Simulation summary

fluorinated α-phase Al2O3(0001) with 10.2 F per square nanometre, reaction Al* + 3 F* + 2 SiI4(g) → Al vacancy + AlFI2(g) + 2 SiFI3(g) at a top Al atom (originally bonded to 3 F and 3 O), 1.37 nm² cell of a rebuilt version of the surface
functional: ωB97M-V//r²SCAN+rVV10
remark: r2SCAN+rVV10 missed its lab check on which materials etch; the starting site has a lower form; the surface has many rebuilt forms, and lower ones may exist
ΔE_overall per atom removed: 4.08 eV